When an N vacancy in a stack of amorphous Al$_2$O$_3$ sandwiched between TiN(001) electrodes (outermost electrode layer at interface 1, site coordinated by 1 Al + 5 Ti, 8.6×10¹³ cm⁻²) is calculated with r2SCAN meta-GGA (remark: one site in one model), the shortest Al-Ti distance across the vacancy is 2.94 Å.